DFT results

a single Si adatom on Ir(100) by transition-state theory on PBEsol with r²SCAN+rVV10's prefactor (remark: the same calculation in r2SCAN+rVV10 missed its lab check on barriers) -> hop frequency per pathway in the easiest direction at 25 °C 5e-10 s⁻¹, hop frequency per pathway in the easiest direction at 100 °C 1.5e-05 s⁻¹, hop frequency per pathway in the easiest direction at 250 °C 1.8 s⁻¹, hop frequency per pathway in the easiest direction at 400 °C 1200 s⁻¹
oxygen adatom on tungsten (100) by transition-state theory on PBEsol with r²SCAN+rVV10's prefactor (remark: the same calculation in r2SCAN+rVV10 missed its lab check on barriers) -> hop frequency per pathway in the easiest direction at 25 °C 15 s⁻¹, hop frequency per pathway in the easiest direction at 100 °C 3800 s⁻¹, hop frequency per pathway in the easiest direction at 250 °C 2.1e+06 s⁻¹, hop frequency per pathway in the easiest direction at 400 °C 7e+07 s⁻¹